Within GLLB-SC, ordered MoSe0.75Te1.25 in Pm, monoclinic (under biaxial strain of -3% in the (001) plane) (remark: doubtful) is found to have an electron effective mass of 0.45 m0. Within GGA-PBE, tetragonal magnesium hydride (at a pressure of 8 GPa) is found to have an electron effective mass of 0.53 m0. As measured, ZnS (phase not stated) has an electron mass of 0.28 m_e (300 K). Within GGA-PBE, 10H-zinc sulfide is found to have an electron effective mass of 0.17 m0. ordered Cd0.5Zn0.5Te in Pmm2, orthorhombic was studied in GGA-PBEsol, where its electron effective mass equals 0.06 m0. Sn3Ge3Si6N16 in P1, triclinic (under biaxial strain of -1.5% in the (010) plane) was studied in r²SCAN, where its electron effective mass equals 0.36 m0. Within LDA, ordered Ge0.1Si0.9 in R3m, rhombohedral is found to have an electron effective mass of 0.26 m0. Within LDA, GeSi5 in P3m1, trigonal (+1% axial strain in the [0001] direction) is found to have an electron effective mass of 0.27 m0. BiGaS3 in R3c (at 0.5 GPa) was studied in GGA-PBEsol (remark: doubtful), where its electron effective mass equals 0.93 m0. When GaP (zincblende, F-43m) at ambient pressure is measured, the electron mass is 0.35 m_e (X minimum). gallium phosphide in R-3m, rhombohedral (at a pressure of 8 GPa) was studied in GGA-PBEsol, where its electron effective mass equals 0.26 m0. Within LDA, ordered GaSe0.25S0.75 in P3m1, trigonal is found to have an electron effective mass of 0.15 m0. Within GGA-PBEsol, half-Heusler ZrCoSb (at the lattice parameters of ZrCoBi) is found to have an electron effective mass of 1.75 m0. SiWO5 in I4mm, tetragonal was studied in GGA-PBE (remark: doubtful), where its electron effective mass equals 1.09 m0. BaPbZr2O6 in I4mm was studied in PBE+U, where its electron effective mass equals 0.58 m0. Within GGA-PBE, Cd5Se2Te3 in Cm is found to have an electron effective mass of 0.05 m0. Within WC, BaPbSn2O6 in P4/mmm is found to have an electron effective mass of 0.20 m0. Within GLLB-SC, InGaAl4P6 in C222, orthorhombic (-0.75% axial strain in the [010] direction) (remark: doubtful) is found to have an electron effective mass of 0.36 m0. Within GGA-PBEsol, AsNbO4 in Cmmm is found to have an electron effective mass of 0.23 m0. When unstrained TiO2 (anatase, I41/amd) is measured, the electron mass is 1 m_e (smallest effective mass, slightly oxygen-deficient). Within GFN1-xTB (tight binding), titanium dioxide-II (+1% strain along [001], no Poisson relaxation) (remark: doubtful) is found to have an electron effective mass of 3.98 m0. ordered Ga0.125Al0.875P in Pm, monoclinic (-1% axial strain in the [010] direction) was studied in GGA-PBEsol, where its electron effective mass equals 0.33 m0. Within r²SCAN, Mg3ZnCd2S3Se3 in Cm, monoclinic (-3% axial strain in the [010] direction) is found to have an electron effective mass of 0.20 m0. SrLu2SnO6 in R32 was studied in PW91, where its electron effective mass equals 0.34 m0. β-silicon tetrabromide (under biaxial strain of +1% in the (100) plane) was studied in rev-vdW-DF2, where its electron effective mass equals 0.62 m0. Within GGA-PBE, Sc3InAlN5 in I4mm (+1% biaxial strain in the (110) plane) is found to have an electron effective mass of 0.25 m0. Ga5AlN6 in P3m1, trigonal (under biaxial strain of -1.5% in the (0001) plane) was studied in r²SCAN, where its electron effective mass equals 0.22 m0.